Computed values

polar orthorhombic HfO₂ in Pca2₁, Ta incorporated on the Hf sublattice (Ta_{Hf}), spin-polarized, total moment 1 μB at charge state 0 and 2 μB at charge state -1 / DD-r²SCAN (remark: such values missed their lab check) / photoluminescence linewidth at 0 K for recombination of a valence-band hole with the defect in charge state -1 0.56 eV